Computed values

We ran r²SCAN on a substitutional N impurity at the P site (N(P)) in B4PAs2Sb in Pmm2 (1/8 substitution) and found that its substitution energy is 2.60 eV.

Experiment gives LiCrS2 (P-3m1) an ordered moment of 2.26 μB (for Cr, powder neutron diffraction). We ran rMS-RPBEl on LiCrS2 in C2/m and found that its largest local spin magnetic moment μ_spin is 2.821 μB.

We ran PBEsol on Ta2W9Mo in P-3m1 and found that its D(E) averaged from about 0.4 eV below to about 0.4 eV above E_F is 0.399 states/eV per atom, its modulus of rigidity (Hill average) is 142.5 GPa, its VRH-averaged elastic modulus E is 369.5 GPa, its elastic stiffness c11 is 487.4 GPa, its elastic stiffness c12 is 202.5 GPa and its elastic stiffness c13 is 217.9 GPa.

When the (001) surface of Ta2NbMo8 in C2/m (13.7 Å film) is calculated with r²SCAN+SOC, the D(E) averaged from about 0.2 eV below to about 0.2 eV above E_F is 0.683 states/eV per atom.

We ran HSEsol on the neutral Nb self-interstitial (Nb(i)) in NbSeBr3 in P2/c (supercell size: 40 atoms) and found that its total magnetization of the cell is 1 μB and its largest local spin magnetic moment μ_spin is 1.075 μB.

We ran PBEsol on Mg5Se4Te in I-4m2 and found that its static dielectric constant κ is 7.4.

We ran HSE06 on Hf2TiN2(001) in C2/m (16.9 Å slab) (remark: doubtful: it includes the strain energy of another functional's geometry) and found that its surface energy per unit area is 2.46 J m-2.

When Sr2HgGe(110) in Fm-3m (5.5 Å slab) is calculated with r²SCAN, the mean nearest-neighbour (NN) spacing is 3.216 Å, the slab thickness between the outermost nuclei is 2.865 Å and the minimum distance between any two atoms is 3.154 Å.

We ran r²SCAN on a substitutional O impurity at the P site (O(P)) in CaCu4P2 in R-3m (1/8 substitution) and found that its D(E) averaged from about 0.4 eV below to about 0.4 eV above E_F is 0.197 states/eV per atom.

We ran HSE03 on a neutral Nb vacancy (V(Nb)) in a sheet of PtNb2S6 (supercell size: 27 atoms) (remark: doubtful: the average over energy may be far from the value at the Fermi level itself, and can even change the other way) and found that its D(E) averaged from about 0.4 eV below to about 0.4 eV above E_F is 0.137 states/eV per atom.

As measured, Mg2SiO4 (forsterite, Pnma) has a band gap of 8.7 eV (300 K, normal-incidence specular reflectance). When Mg2SiO4 in Cmc21 is calculated with r²SCANh, the computed widest gap in the density of states around E_F is 6.719 eV and the computed ε(lowest unoccupied) − ε(highest occupied) is 6.719 eV.

We ran r²SCAN+rVV10 on PbZrF6(110) in Cmme (9.3 Å slab) and found that its ionization potential (IP) is 8.79 eV.

When In3AlN3P(11-20) in P3m1 (8.9 Å slab) is calculated with MS-PBEl (remark: doubtful: it includes the strain energy of another functional's geometry), the surface energy per unit area is 0.40 J m-2.

When a substitutional Au impurity at the Ge site (Au(Ge)) in orthorhombic CuGeO3 in Pmma (1/6 substitution) is calculated with r²SCAN+rVV10 (remark: not the ground state; doubtful: the cells may be in different spin or electronic states, so their differences needn't come from the stated change), the total magnetization of the cell is 3 μB.

We ran PBEsol on a neutral Si vacancy (V(Si)) (next to 4 Fe) in Sr4Fe3IrSi4 in P-4m2 (supercell size: 24 atoms) and found that its average outward breathing displacement of the defect's nearest neighbours is -0.248 Å and its maximum host-atom displacement is 0.272 Å.

We ran HSE12 on Rb2RhF6 in P-3m1 and found that its computed ε(lowest unoccupied) − ε(highest occupied) is 2.933 eV and its largest local spin magnetic moment μ_spin is 0.826 μB.

We ran PET-OMAD-S (machine-learned potential) on Na2Li2CaBi2 in R-3m and found that its elastic stiffness c44 is 16.73 GPa and its Hill-averaged Poisson ratio is 0.191.

When Ba substituting for Sr in SrTiVO5 in C2/c (1 in 4) is calculated with r²SCAN (remark: doubtful: the cells may differ in a second way, such as a distortion that only some of them made, so their differences needn't come from the stated change), the substitution energy is 0.16 eV.

We ran PBEsol on Co8CuIrAl10 in P2/m and found that its ΔH_f is -0.61 eV/atom.

We ran PBEsol on Ta2Nb7 in C2/m and found that its incompressibility is 188 GPa.

We ran PBEsol on AgCu5(110) in Amm2 (6.7 Å slab) and found that its surface energy per unit area is 1.61 J m-2.

When Hf2NiGe2(010) in C2/m (3.9 Å slab) is calculated with LDA, the D(E) averaged from about 0.2 eV below to about 0.2 eV above E_F is 0.677 states/eV per atom.

We ran SOGGA on Rh4Ag5 in I4/mmm and found that its computed band gap is 0.00 eV.

We ran r²SCAN+D3(BJ) on a substitutional Zn impurity at the Ga site (Zn(Ga)) in AuGa2 in I4/mmm (biaxial ε_∥ = -1% on (001), doping level 1/16) (remark: doubtful: it includes the strain energy of another functional's geometry) and found that its substitution energy is 0.14 eV.

We ran PET-OMat-S+D3(BJ) (machine-learned potential) on neutral H in an interstitial position (H(i)) in Fe3Sn7 in Im-3m (in the iron-rich limit, using a cell of 40 atoms) and found that its E_f is 0.42 eV.

We ran r²SCAN on Sr3Mg3Sn2O in P1 and found that its volume per atom is 26.7 Å³ per atom.

We ran HSE06 on a neutral Pd vacancy (V(Pd)) (site 3 of 3) in Y2Pd4GaSn3 in P-4m2 (30-atom simulation cell, with respect to the elemental phases) (remark: doubtful: it includes the strain energy of another functional's geometry) and found that its E_f is 1.45 eV.

When neutral Cu in an interstitial position (Cu(i)) in ZrTa2Pt2Se10 in P3m1 (45-atom simulation cell, with respect to the elemental phases) is calculated with r²SCAN+D3(BJ), the E_f is 0.25 eV.

We ran PBEsol on MgTiNi2Bi2 in I-42d and found that its ΔH_f is -0.32 eV/atom.

When SnHfSe3 in P21/m is calculated with N12-SX, the computed smallest valence-to-conduction band gap at the same k-point is 0.586 eV.

We ran PBEsol on a substitutional Al impurity at the Sn site (Al(Sn)) (site 2 of 2) in TaPd12Sn3 in P4/mmm (1/6 substitution) and found that its substitution energy is -0.62 eV.

When a (11-20) film of Sr2BiI (about 10 Å thick (on the ordered crystal's own axes), with Sb for the outermost Bi) is calculated with HSE06, the electron affinity (EA) is 2.46 eV.